{"formula": "Mg2Te3Zn", "sg": "Cc", "case": "temperature: 300", "xc": "Boltzmann equation in the hybrid HSE06", "direction-averaged lattice thermal conductivity κ_lat at room temperature from the HSE06 phonon BTE [W m⁻¹ K⁻¹]": 10.67, "HSE06 Boltzmann-transport lattice thermal conductivity κ_l along the poorest-conducting direction at room temperature [W m⁻¹ K⁻¹]": 10.16, "ratio of largest to smallest principal lattice thermal conductivity at room temperature from the phonon Boltzmann equation at the HSE06 level": 1.12, "mode-averaged relative phonon linewidth ⟨Γ/ω⟩ (HSE06 + BTE, 300 K) [%]": 0.96}
{"formula": "arsenic monosulfide (As4S4)", "sg": "C2/c", "case": "(111) slab", "xc": "r²SCAN+rVV10", "E_surf [J/m2]": 0.17}